First-principles data

[r2SCAN+D3(BJ)-ATM] TaVS₅ in Pmm2, [100], [010] shear strain component = +2.25%: density of states within about 0.2 eV of the Fermi level = 0.221 states/eV per atom